Calculated properties

crystal; symmetry; system; functional; calculated widest gap near the Fermi level [eV]; calculated gap between filled and empty levels [eV]; net spin moment of the cell [μB]; largest spin moment on one atom [μB]
ScSbO4; I41md; neutral Sc-on-Sb antisite, 24-atom cell; RS-DDH; 2.183; 1.684; 2; 0.669